Calculated properties

CsHgI₃ (C2/m, no. 12); r²SCAN+rVV10; energy of formation: -0.93 eV/atom
ThSiTe (I4/mmm); r²SCAN+rVV10; energy of formation: -1.02 eV/atom
Ba₂CuCr₂F₁₄ (C2/c, no. 15); r²SCAN+U; energy of formation: -3.07 eV/atom
Al2SbAs (P-4m2); r²SCAN+rVV10; energy of formation: -0.39 eV/atom
C (Fd-3m); r²SCAN; energy of formation: 0.11 eV/atom; vs measured: formation enthalpy = 0.0197 eV/atom (diamond, 298 K, calorimetry)
Hf₄SiN₃ (P6₃/mmc, no. 194); r²SCAN; energy of formation: -1.53 eV/atom
NaTlO2 (R-3m); r²SCAN; energy of formation: -1.21 eV/atom
quaternary Heusler VFeCoAl (F-43m); r²SCAN; energy of formation: -0.34 eV/atom
titanium monotelluride (Pnma, no. 62); r²SCAN; energy of formation: -0.78 eV/atom
Ti₈ON₄ (P4̄m2, no. 115); r²SCAN; energy of formation: -1.70 eV/atom
SrRuO₄ (P2/c, no. 13); r²SCAN; energy of formation: -1.78 eV/atom
WNi6Al (P4/mmm); r²SCAN; energy of formation: -0.19 eV/atom